Calculations on an O atom (bonded to 3 In and 1 Ga at 1.83 to 2.61 Å) in amorphous InGaZnO4 of low density (5.24 g/cm³) (defect-free, quenched sample 8) with r2SCAN with semicore states (remark: such values missed their lab check; a learned potential made the glass) yield a ¹⁷O quadrupolar coupling constant C_Q of -2.67 MHz.
Calculations on a Si atom (in a molecule with no bond to the surface; bonded to 2 H and 2 N) of intact adsorbed SiH2(NEt2)2 on silanol-terminated SiO2 (α-cristobalite, (101) face) with 4.9 single ≡Si–OH sites per nm² (adsorbate coverage of 0.61 per nm²) with HSE06 ΔSCF on r2SCAN+rVV10 geometries (remark: not checked against measurements) yield a core-level Si 2p3/2 binding-energy shift (relative to Si bonded to 2 H and 2 N in gaseous SiH2(NEt2)2) of 0.48 eV.